DFT results

Crystal & System & Functional & Remark & Result \\
\hline
β-Si3N4(0001) with 6.0 OH and 6.0 NH per nm², carrying the product of O-H* + Ru(acac)2(CO)2 → O-Ru(acac)(CO)2* + Hacac & reaction Ru(acac)(CO)2* + H2 → RuH(CO)2* + Hacac, 1.50 nm² of surface per supercell & r2SCAN+rVV10 & not checked against measurements; the precursor's own reaction is doubtful; the slab has a lower form & transition-state energy relative to the adsorbed state 0.81 eV; transition-state level, with the zero of energy at the separated reactants 0.42 eV; reaction energy before product desorption, relative to the separated reactants -0.56 eV; E(separated products) − E(separated reactants) 0.76 eV; ΔE$_{des}$ (gaseous product) 1.32 eV \\
bare TiN(100) & reaction [C2H5O]* + Ru(chd)(CO)3 → [C2H5O]Ru(chd)(CO)2* + CO (Ru(chd)(CO)3 = tricarbonyl(1,3-cyclohexadiene)ruthenium) at a full inhibitor layer of ethanol (bound by EtOH → C2H5O* + ½ H2; 6.7 per nm²), 1.78 nm² cell & optB88-vdW//r2SCAN+rVV10 & not checked against measurements; from a constrained structure, not a true saddle; its electronic state is in doubt & transition-state energy relative to the adsorbed state 5.79 eV \\
amorphous SiO$_2$ with 4.1 OH/nm² & reaction O-[C3H9Si]* + Cu(hfac)2 → O-Cu(hfac)* + [C3H9Si]hfac (Cu(hfac)2 = bis(hexafluoroacetylacetonato)copper) at a full inhibitor layer of (dimethylamino)trimethylsilane (bound by SiMe3(NMe2) + H* → SiC3H9* + C2H7N; 2.8 per nm²), 1.45 nm² of surface per supercell & r2SCAN+rVV10 & not checked against measurements; crowded by its periodic images; one patch of a glass that a learned potential made; the slab has a lower form & transition-state energy relative to the adsorbed state 2.59 eV \\
amorphous HfO$_2$ with 6.7 OH/nm² & reaction C6H4N3* + H2O → benzotriazole + OH* at a full inhibitor layer of benzotriazole (bound by benzotriazole + OH* → C6H4N3* + H2O; 4.2 per nm²), 1.19 nm² of surface per supercell & rev-vdW-DF2//r2SCAN+rVV10 & r2SCAN+rVV10 missed its lab check on layers' densities and losses; one patch of a glass that a learned potential made & transition-state energy relative to the adsorbed state 0.20 eV; transition-state level, with the zero of energy at the separated reactants -0.72 eV; reaction energy before product desorption, relative to the separated reactants -0.75 eV; E(separated products) − E(separated reactants) 0.16 eV; ΔE$_{des}$ (gaseous product) 0.91 eV \\
bare W(110) & reaction C8H20NSi* → CH2* + C7H18NSi* at a full inhibitor layer of butyl(dimethylamino)dimethylsilane (bound by SiMe2(nBu)(NMe2) → SiC8H20N* + ½ H2; 2.0 per nm²), 1.48 nm² cell & r2SCAN+rVV10 & this method missed its lab check on layers' densities and losses & activation barrier 0.14 eV \\
Si0.5Ge0.5(100)-(2×1), with one H on each dimer atom & reaction Ru(dmbd)(CO)3 → Ru(dmbd)(CO)2* + CO (Ru(dmbd)(CO)3 = tricarbonyl(2,3-dimethylbutadiene)ruthenium), 1.22 nm² cell & HSE06-D3(BJ)//r2SCAN+rVV10 & r2SCAN+rVV10 missed its lab check on barriers; one random arrangement of the alloy & transition-state energy relative to the adsorbed state 1.66 eV; transition-state level, with the zero of energy at the separated reactants 0.95 eV \\
bare Ru(0001) surface & reaction SiC4H10* + SiC4H9* + H* → Si2C4H11* + C4H9* at a full inhibitor layer of butylsilane (bound by SiH3(nBu) → SiC4H10* + H2; 6.3 per nm²), 1.57 nm² of surface per supercell & RPBE//r2SCAN+rVV10 & r2SCAN+rVV10 missed its lab check on layers' densities and losses & activation barrier 2.69 eV \\
bare Cu(111) surface & reaction Ru(tmm)(CO)3 → Ru(CO)3* + tmm* (Ru(tmm)(CO)3 = tricarbonyl(trimethylenemethane)ruthenium), 0.88 nm² of surface per supercell & RPBE//r2SCAN+rVV10 & r2SCAN+rVV10 missed its lab check on barriers; a lower, reacted state exists; crowded by its periodic images; the saddle covers only part of the step; the saddle may be that of another motion & transition-state energy relative to the adsorbed state 0.20 eV \\
H/Si(110) (1 H on each first-layer Si) & reaction GeCl4 → GeCl3* + Cl* (opening one of the surface's Si-Si bonds), 1.25 nm² of surface per supercell & HSE06-D3(BJ)//r2SCAN+rVV10 & r2SCAN+rVV10 missed its lab check on barriers; a lower path may exist; a structure isn't fully relaxed & transition-state energy relative to the adsorbed state 3.16 eV; transition-state level, with the zero of energy at the separated reactants 2.73 eV \\
bare cubic TaN(100), distorted & reaction Ru(chd)(CO)3 → RuC9H8O3* (in which its C bonds to the surface's N; Ru(chd)(CO)3 = tricarbonyl(1,3-cyclohexadiene)ruthenium), 1.54 nm² cell & optB88-vdW//r2SCAN+rVV10 & r2SCAN+rVV10 missed its lab check on barriers; a structure isn't fully relaxed; its electronic state is in doubt; the ideal slab's distortion is peculiar to this cell & transition-state energy relative to the adsorbed state 1.19 eV; transition-state level, with the zero of energy at the separated reactants -1.71 eV \\
hydroxylated h-La$_2$O$_3$(0001) with 10.0 OH nm⁻² & reaction C4H9S* + H* → BuSH at a full inhibitor layer of butanethiol (bound by BuSH + OH* → C4H9S* + H2O; 5.8 per nm²), 1.20 nm² of surface per supercell & r2SCAN+rVV10 & this method missed its lab check on layers' densities and losses; the slab has a lower form; the surface has many forms, and lower ones may exist & activation barrier 0.80 eV; reaction energy to the adsorbed products 0.70 eV; energy change of reaction, with the gaseous product released from the surface 1.58 eV; ΔE$_{des}$ (gaseous product) 0.88 eV \\
amorphous TiO2 with 4.1 OH per nm², carrying the product of O-H* + Ru(EtCp)(NC4H4) → O-Ru(EtCp)* + pyrrole & reaction Ru(EtCp)* + H2 → RuH(EtCp)* + H* (with that H on an atom that held the fragment), 1.46 nm² cell & rev-vdW-DF2//r2SCAN+rVV10 & not checked against measurements; one patch of a glass that a learned potential made & transition-state energy relative to the adsorbed state 1.23 eV; transition-state level, with the zero of energy at the separated reactants 1.04 eV \\
amorphous WO3 with 4.1 OH per nm² (a model of tungsten's native oxide), carrying the product of O-H* + Mo(NtBu)2(NMe2)2 → O-Mo(NtBu)2(NMe2)* + HNMe2 & reaction Mo(NtBu)2(NMe2)* + H2 → MoH(NtBu)(NHtBu)(NMe2)*, 1.46 nm² of surface per supercell & HSE06-D3(BJ)//r2SCAN+rVV10 & not checked against measurements; one patch of a glass that a learned potential made; the precursor's own reaction is doubtful & transition-state energy relative to the adsorbed state 1.67 eV; transition-state level, with the zero of energy at the separated reactants 1.59 eV; reaction energy before product desorption, relative to the separated reactants -0.29 eV \\
disordered RuO$_2$ on Ru(0001) with an OH density of 3.8 nm⁻² (ruthenium native-oxide model) & reaction Mo(NMe2)4 → C8H23MoN4* + H* (by C-H scission; Mo(NMe2)4 = tetrakis(dimethylamido)molybdenum), 1.57 nm² of surface per supercell & r2SCAN+rVV10 & this method missed its lab check on barriers; includes a change of the surface's moments; includes a rearrangement of the surface; one patch of a glass that a learned potential made & transition-state energy relative to the adsorbed state 0.73 eV \\
amorphous Al2O3 with 7.2 OH per nm², carrying the product of O-H* + Ru(EtCp)(NC4H4) → O-Ru(EtCp)* + pyrrole & reaction Ru(EtCp)* + H2 → RuH(EtCp)* + H* (with that H on an atom that held the fragment), 1.11 nm² cell & HSE06-D3(BJ)//r2SCAN+rVV10 & not checked against measurements; one patch of a glass that a learned potential made; the precursor's own reaction is doubtful; the reference surface relaxed to a lower form; the slab has a lower form & transition-state energy relative to the adsorbed state 1.05 eV; transition-state level, with the zero of energy at the separated reactants 0.77 eV; reaction energy before product desorption, relative to the separated reactants 0.65 eV \\